rhombohedral Ti₃V₃Au₂ (R32)
functional: DFT (r2SCAN)
V/N: 16 Å³/atom